Within DFT (PBEsol), MgHg3S4 [R3m] is found to have an atomic volume of 25 Å³/atom.
Within rev-vdW-DF2, BiAs2PSe2Te4 [No. 6] is found to have a formation energy from the elements of 0.0 eV per atom.
TlPdF3 [No. 221] was studied in BLYP, where its N(E) within ~0.2 eV of EF equals 0.325 states/eV per atom, its shear modulus (VRH average) equals 18.36 GPa, its Young's modulus (Voigt–Reuss–Hill average) equals 50.27 GPa, its C11 equals 98.48 GPa, its C12 equals 46.72 GPa and its C44 equals 14.55 GPa.
Al4NPAs2 [No. 156] was studied in DFT (r2SCAN), where its formation energy from the elements equals -0.6 eV per atom.